First-principles data

Crystal & Space group & Case & Functional & Remark & Result \\
\hline
Cu3Au-type VIr3 & - & substitutional As on the Ir site, 1/24 substitution & r²SCAN & - & density of states within about 0.4 eV of the Fermi energy 0.677 states/eV per atom \\
LiAg3Cl4 & I-42m, no. 121 & - & r²SCAN & - & atomic volume 25.0 Å3/atom \\
Pd2AuZn3 & P4/mmm, no. 123 & neutral Pd-on-Au antisite defect, 24-atom supercell, referenced to the pure elements & r2SCAN-L & doubtful: it includes the strain energy of another functional's geometry & defect formation enthalpy ΔHf -0.82 eV \\
RuO2 (001) & C2/m, no. 12 & 10.8 Å slab & HSE & - & density of states within about 0.2 eV of the Fermi energy 0.291 states/eV per atom \\
Ta2MoN3 (010) & Pmc2_1, no. 26 & 8.9 Å slab & r2SCAN+SOC & doubtful: it includes the strain energy of another functional's geometry & surface energy 2.98 J/m2 \\
NpTe (110) & Fm-3m, no. 225 & 12.9 Å slab & r²SCAN & doubtful: it includes the strain energy of another functional's geometry & surface energy 0.32 J/m2 \\
MgH2OCl2 (100) & Pnma, no. 62 & 4.4 Å slab & GGA-PBEsol & - & CBM depth below vacuum 2.43 eV \\
Cs3GeF7 & P4/mbm & Sb substituting for Ge, 1 in 4 & HISS & doubtful & computed widest DOS gap near the Fermi level EF 3.156 eV \\
CsK2Au3Sb2 & R-3m, no. 166 & neutral vacant K site, periodic cell with 32 atoms & r²SCAN & - & mean outward displacement of first-shell atoms from the defect site -0.036 Å; greatest distance moved by any host atom 1.670 Å \\
CsRbPb2Bi2 (010) & Imm2, no. 44 & 10.5 Å slab & r²SCAN & - & IP 3.52 eV \\
SnSSe & - & neutral vacant Sn site (next to 4 S and 2 Se) in a sheet, periodic cell with 24 atoms & DFT-LDA & - & CBM depth below vacuum 5.49 eV \\
YPt2In & - & thin film exposing the (010) face, ~9 Å thick, indexed on the ordered crystal's axes, outermost In replaced by Al & HSE & - & work function Φ 3.75 eV \\
TiVWSi6 & P2, no. 3 & neutral vacant Ti site, 36-atom supercell, referenced to the pure elements & PET-OMAD-S (machine-learned potential) & - & defect formation enthalpy ΔHf 3.44 eV \\
ScHfRhCo (110) & F-43m, no. 216 & 8.9 Å slab & HISS & doubtful: it includes the strain energy of another functional's geometry & surface energy 1.99 J/m2 \\
La2Au3GaAl4 & C222, no. 21 & - & HSE & - & density of states within about 0.4 eV of the Fermi energy 0.364 states/eV per atom \\
Ga6P2AsSb3 & P3m1, no. 156 & neutral vacant Ga site (next to 3 As and 1 Sb), 36-atom supercell, referenced to the pure elements & r²SCAN & - & defect formation enthalpy ΔHf 2.86 eV \\
CaRuBi2O8 & P2/m, no. 10 & neutral vacant Bi site, periodic cell with 24 atoms & HSE & - & density of states within about 0.4 eV of the Fermi energy 0.172 states/eV per atom \\
La2Ir4InGa3 & P-4m2, no. 115 & substitutional Pb on the In site, 1/4 substitution & optPBE-vdW & doubtful: it includes the strain energy of another functional's geometry & substitutional energy 0.80 eV \\
Ti3Ni4 & R-3, no. 148 & - & GGA-PBEsol & - & density of states within about 0.4 eV of the Fermi energy 0.883 states/eV per atom \\
MnFe3Pt4Ni8 & Pmm2, no. 25 & - & WC & doubtful: it includes the strain energy of another functional's geometry & formation enthalpy -0.15 eV/atom \\
Ir4InSe8 & I-4m2, no. 119 & - & optB88-vdW & - & density of states within about 0.4 eV of the Fermi energy 0.508 states/eV per atom \\
Ru3Pt2Ni (010) & Cm, no. 8 & 6.8 Å slab & GGA-PBEsol & - & density of states within about 0.2 eV of the Fermi energy 1.491 states/eV per atom; spin polarization near EF -0.46 %; maximum local spin moment 0.817 μB \\
Mg6Pd2Cu & P-3m1, no. 164 & substitutional Au on the Cu site, 1/4 substitution & DFT-LDA & - & density of states within about 0.4 eV of the Fermi energy 0.325 states/eV per atom \\
HfZrSnN & P-6m2, no. 187 & neutral Zr-on-Hf antisite defect, 32-atom supercell, referenced to the pure elements & SG4 & doubtful: it includes the strain energy of another functional's geometry & defect formation enthalpy ΔHf -0.22 eV \\
MnPd5 & C2/m, no. 12 & - & GGA-PBEsol & not the ground state & atomic volume 14.4 Å3/atom \\
AgZnPO4 (100) & I-4, no. 82 & 12.8 Å slab & GGA-PBEsol & - & IP 6.95 eV \\
HgZn2STe2 & P3m1, no. 156 & substitutional In on the Zn site (next to 4 Te), 1/8 substitution & r²SCAN & - & computed energy separation between the highest filled and lowest empty states 0.000 eV \\
Pt2Pd8Sn (001) & C2/m, no. 12 & 11.9 Å slab & r2SCAN-L & doubtful: it includes the strain energy of another functional's geometry & surface energy 1.82 J/m2 \\
Pt2Al3 & P-3m1 & Fe substituting for Al (6-fold site), 1 in 18 & HSE & - & density of states within about 0.4 eV of the Fermi energy 0.188 states/eV per atom; spin polarization near EF -8.03 %; total spin magnetic moment of the cell 3.712 μB; maximum local spin moment 3.535 μB \\
In7AlPAs7 & Pmm2 & neutral As vacancy (site 2 of 7), 32-atom cell & MS1 & - & computed widest DOS gap near the Fermi level EF 0.223 eV; computed energy separation between the highest filled and lowest empty states 0.000 eV \\
Pt2Se3Te & P2/m & neutral Se vacancy (site 3 of 3), 24-atom cell, from the pure elements & r²SCAN & doubtful: it includes the strain energy of another functional's geometry & defect formation enthalpy ΔHf 1.86 eV \\
Hf3Sn2S7Se3 & P3m1, no. 156 & substitutional As on the Se site (site 3 of 3), 1/9 substitution & B3PW91 & doubtful: the k-mesh, or the interpolation on it, may be too coarse & total spin magnetic moment of the cell 0.000 μB; maximum local spin moment 0.000 μB \\